Calculated properties

r2SCAN+rVV10 gives the Pm-3m Ti3AlC(111)/P63/mmc Ti2AlN(0001) interface a work of separation of 5.84 J m-2, a shortest distance across the interface of 2.12 Å and a contact potential difference Φ(film) − Φ(substrate) of 0.469 eV.